Simulation summary

According to DFT (r2SCAN), Cr4AgZnTe4Se4 (Imm2) has a ΔH<sub>f</sub> of -0.58 eV per atom.
According to hybrid DFT (HSE06), the (001) surface of MgIn4Ga4 (I4/mmm) (4.7 Å film) (remark: doubtful: it includes the strain energy of another functional's geometry) has a surface energy γ of 0.46 J/m2.
At the r2SCAN+SOC level, Sr2IrAuIn4 (Amm2) (remark: doubtful: it includes the strain energy of another functional's geometry) shows a ΔH<sub>f</sub> of -0.59 eV per atom.
At the revTPSS level, Cu<sub>3</sub>NiSe<sub>4</sub> (P-43m) shows an average DOS within approximately ±0.4 eV of the Fermi level of 0.828 states/eV per atom.
At the hybrid DFT (HSE06) level, a 2D slab of Hf<sub>3</sub>TiSe<sub>8</sub> shows an ionization energy of 5.98 eV.
At the DFT (r2SCAN) level, neutral antisite As on the Al sublattice (As<sub>Al</sub>) (next to 1 As and 3 Sb) in In<sub>2</sub>Al<sub>2</sub>AsSb<sub>3</sub> (Pm) (32-atom cell, from the pure elements) shows a ΔE<sub>f</sub> of 1.77 eV.
According to DFT-PBEsol, Co<sub>2</sub>PdNi<sub>4</sub> (R3m) has an average DOS within approximately ±0.2 eV of the Fermi level of 1.247 states/eV per atom, a near-E<sub>F</sub> spin polarization of -71.97 % and a maximum local spin moment of 1.750 μ_B.
According to DFT (r2SCAN), a N-for-S substitution (N<sub>S</sub>) (next to 1 Cu and 3 Ti) in Cu<sub>2</sub>Ti<sub>3</sub>CrS<sub>8</sub> (R-3m) (1 in 16) (remark: not the ground state) has a unit cell dimension a of 6.959 Å, a lattice constant c of 17.13 Å, an average distance from the dopant site to its 4 nearest neighbors of 2.002 Å and a change in average atomic volume of -2.981 %.
According to hybrid DFT (HSE06), Al13Ge2P10Sb5 (P1) (close pair) (remark: doubtful: it includes the strain energy of another functional's geometry) has a pair interaction energy (negative = attractive) of 0.211 eV.
At the DFT-PBEsol level, the CaY<sub>2</sub>Pd (110) surface (P4/mmm) (7.5 Å film) shows a surface energy γ of 0.82 J/m2.
According to r2SCAN+D3(BJ), SbSeCl (R-3m) has a unit cell dimension a of 3.995 Å and a lattice constant c of 36.68 Å.
According to DFT (r2SCAN), a Cr-for-vanadium substitution (Cr<sub>V</sub>) (next to 4 Ti and 4 V) in TiV<sub>2</sub>Ir (F-43m) (1 in 16) has a unit cell dimension a of 6.051 Å, an average distance from the dopant site to its 8 nearest neighbors of 2.602 Å and a change in average atomic volume of -0.353 %.